DFT results

BaSrTiMnSe6 (space group P3m1) by hybrid DFT (HSE06) (remark: doubtful: it includes the strain energy of another functional's geometry) => energy of mixing from Ba2TiMnSe6 and Sr2TiMnSe6 in the P-3m1 structure 0.850 meV/atom